Computed values

Within LAK on r2SCAN geometries, an O atom (bonded to 2 Ga and 2 Zn; 3.49 Å from the defect) at an O vacancy (charge 0; the missing O was bonded to 1 Ga and 2 Zn; nearest metals Ga at 1.6 Å, Zn at 1.6 Å, Zn at 1.7 Å, Zn at 3.2 Å and Ga at 3.3 Å) in amorphous oxide of Ga and Zn in the atomic ratio 1:5 (remark: such values missed their lab check; a learned potential made the glass) is found to have a ¹⁷O C_Q of -1.88 MHz.